Task: estimate the r2SCAN + a Boltzmann size-effect model result for B19 WIr ((110) single crystal, transport along [001], fully diffuse surface scattering (p = 0)) (remark: not checked against measurements; its bulk resistivity comes from a calculation that missed its lab check).
Answer: 295 K resistivity of a 5 nm-thick film 20.4 μΩ·cm, 295 K resistivity of a 10 nm-thick film 16.0 μΩ·cm and 295 K resistivity of a 20 nm-thick film 13.7 μΩ·cm

Task: estimate the r2SCAN + a Boltzmann size-effect model result for Ru₂Al₃ [#139] ((101) single crystal, transport along [010], fully diffuse surface scattering (p = 0)) (remark: not checked against measurements; its bulk resistivity comes from a calculation that missed its lab check).
Answer: 295 K resistivity of a 5 nm-thick film 15.0 μΩ·cm, 295 K resistivity of a 10 nm-thick film 11.0 μΩ·cm and 295 K resistivity of a 20 nm-thick film 8.68 μΩ·cm